Calculated properties

tetragonal ordered Ta0.5Nb0.5Mo3 [#123], W_{Nb} center, site fraction 1/4 by HSE06 hybrid DFT (remark: doubtful: it includes the strain energy of another functional's geometry) => ΔE_sub 0.29 eV
RuNi4Si10 [C2/m], Co substituting for Ni (site 2 of 2), 1 in 12 by r2SCAN meta-GGA => ΔE_sub -0.41 eV
Ti3Al [P63/mmc], Sb substituting for Ti, 1 in 18 by r2SCAN meta-GGA => ΔE_sub -0.15 eV
orthorhombic SrAg2S2 [#70], K_{Sr} center, site fraction 1/6 by HSE06 hybrid DFT (remark: doubtful: it includes the strain energy of another functional's geometry) => ΔE_sub 3.55 eV
monoclinic ordered Zr0.5Ti1.5VC3 [#12], Pb_{V} center, site fraction 1/6 by r2SCAN meta-GGA (remark: doubtful: two programs disagree under PBEsol) => ΔE_sub 8.09 eV
2H-tungsten diselenide, Fe_{W} center, site fraction 1/8 by r²SCAN+rVV10 => ΔE_sub 2.32 eV
Heusler ScCu2Al, Ti_{Sc} center, site fraction 1/8 by N12 (remark: doubtful: it includes the strain energy of another functional's geometry) => ΔE_sub 0.37 eV
tetragonal Sr2SnO4 (strontium orthostannate) [#138], Pb_{Sn} center, site fraction 1/4 by DFT-LDA (remark: doubtful: it includes the strain energy of another functional's geometry) => ΔE_sub 3.00 eV
NaCl-type tin telluride, Mg_{Sn} center, site fraction 1/16 by SevenNet-l3i5 (machine-learned potential) => ΔE_sub -0.84 eV
orthorhombic CaMg2Ir [#63], In_{Mg} center, site fraction 1/16 by PET-MAD-S 1.6 (machine-learned potential) => ΔE_sub -0.47 eV
2H-niobium diselenide, Cr_{Nb} center, site fraction 1/8 by MACE-MPA-0 (machine-learned potential) (remark: doubtful: it includes the strain energy of another functional's geometry) => ΔE_sub 1.45 eV
Pt2In3 [P-3m1], Cd substituting for In (11-fold site), 1 in 18 by MACE-MPA-0 (machine-learned potential) => ΔE_sub 0.19 eV
TaWMo14 [P4/mmm], Nb substituting for Mo (site 3 of 5), 1 in 28 by r2SCAN meta-GGA => ΔE_sub -0.41 eV
tetragonal Mg3BN3 (magnesium boron nitride) [#123], Sn_{B} center, site fraction 1/4 by GGA-PBEsol => ΔE_sub 5.50 eV
cubic Ce3AlC [#221], Zn_{Al} center, site fraction 1/8 by HSE06 hybrid DFT (remark: doubtful: it includes the strain energy of another functional's geometry) => ΔE_sub 0.89 eV
Sc3Cu3SiGe2 [P31m], Au substituting for Cu, 1 in 9 by r²SCAN+SOC (remark: doubtful: it includes the strain energy of another functional's geometry) => ΔE_sub -0.30 eV